{"formula": "slab model of the tetragonal Hf0.5Zr0.5O2 (100) surface (P42/nmc, free-standing, 8 cation layers)", "case": "cations ordered in alternating Hf and Zr planes, 4 H2O added to each face of the 37 Å² surface cell, Miller indices for a 3.6 × 3.6 × 5.2 Å cell", "xc": "r²SCAN on r²SCAN+rVV10 geometries", "remark": "not checked against measurements; some molecules are loosely bound and turn easily; sensitive to the arrangement of H", "absolute vacuum-level difference between the two surfaces [eV]": 0.00}